crystal  symmetry  case  method  remark  highest phonon wavenumber at q = 0 (without LO–TO splitting) [cm^-1]
C3Si2Zr  I-4m2  -  PET-OMAD-S (machine-learned potential)  without LO-TO splitting  781
Al4SrY  F-43m  -  PET-OMAD-S (machine-learned potential)  without LO-TO splitting  338
AlMoNiW  F-43m  -  PET-OMat-S (machine-learned potential)  without LO-TO splitting  301
L12 Pd3Ti  Pm-3m  +2% (001) biaxial strain, out-of-plane dimension fixed  r2SCAN  without LO-TO splitting  198